According to LDA, ordered Ga2Se1.5Te1.5 in P2/m, No. 10 (on the lattice of Al4Se3Te3) has a density of states within about 0.2 eV of the Fermi level of 0.358 states/eV per atom.
According to PBE, Zr4Co7Ge6 in Im-3m, No. 229 (+0.5% uniaxial strain along [110]) has a density of states within about 0.4 eV of the Fermi level of 0.549 states/eV per atom, an energy relative to the unstrained cell of 0.272 meV/atom and a uniaxial stress, positive in tension of 1.288 GPa.
At the PW91 level, InGa2P3 in Cmc21 (+2% uniaxial strain along [100]) shows a theoretical smallest direct gap of 0.891 eV.
According to PBE, Na2Ti2Sb2O in I4/mmm (+2.4% biaxial strain in the (001) plane, other dimensions held) has a mean distance to the nearest neighbour of 2.612 Å, a shortest distance from Sb to its first shell of neighbours of 2.922 Å and a longest distance from Sb to its first shell of neighbours of 3.612 Å.
At the PBE level, fluorite HfH2 in Fm-3m (remark: doubtful: the cell is unstable against strain in DFT) shows an elastic constant C11 of 92.78 GPa, an elastic constant C12 of 177.2 GPa and an elastic constant C44 of -42.40 GPa.
At the EAM (force field) level, ordered W0.5Mo0.5Al5 in P312, No. 149 (-2% biaxial strain in the (0001) plane) shows a volume of 16.6 Å³/atom.
According to LDA, Pb3ZrO5 in I4/mcm, No. 140 (at 1.5 GPa) has a theoretical smallest direct gap of 1.605 eV.
At the PBE level, LuCrB3C in Pbam, No. 55 shows a magnetic moment of 0.00 μB/atom.
According to PBEsol, K3NbO8 in I-42m, No. 121 has a theoretical band gap of 2.79 eV.
At the PBE level, B2 AgLa (+2% biaxial strain in the (001) plane, other dimensions held) shows a lowest optical phonon at the zone centre (negative if imaginary) of 86.41 cm⁻¹.
At the PBE+D3(BJ) level, VPt2Se4Te2 in C2/m, No. 12 shows a magnetic moment of 0.18 μB/atom.
According to GFN1-xTB (tight binding), WMo3S6Se2 in P3m1 (+1.5% biaxial strain in the (0001) plane) (remark: doubtful: it relaxed to a cell whose proportions differ from the given one's by over 8%) has a volume of 18.5 Å³/atom.